Computed values

PbAtI (space group Cm) / BEEF-vdW (remark: doubtful) / hole mass (harmonic mean over directions): 1.687 m_e